First-principles data

crystal & space group & case & functional & remark & result \\
\hline
Li₂SnO₃ & C2/c, No. 15 & - & DFT (PBEsol) & doubtful: it includes the strain energy of another functional's geometry & heat of formation -1.99 eV per atom \\
MoRu₂IrO₈ & Imm2, No. 44 & at 10 gigapascals & DFT (PBE) & - & density of electronic states g(E) within roughly 0.4 eV on either side of the Fermi level 0.437 states/eV per atom \\
NbTa₂Ge₂Si₄ & C2, No. 5 & - & DFT (PBE) & - & density of electronic states g(E) within roughly 0.2 eV on either side of the Fermi level 0.365 states/eV per atom \\
HgBa₂FeO₄ & P4/mmm, No. 123 & - & DFT (PBEsol) & - & heat of formation -1.87 eV per atom \\